Calculated properties

Compound, Space group, Method, ρ [g cm⁻³], Mean nearest-neighbor separation [Å], Unit-cell parameter a [Å], Unit-cell parameter c [Å], Shortest interatomic distance involving Si [Å], measured
SiO2, I41/amd, r2SCAN, 3.892, 1.760, 3.488, 8.427, 1.760, SiO2 (hexagonal quartz-like): density = 2.65 g/cm³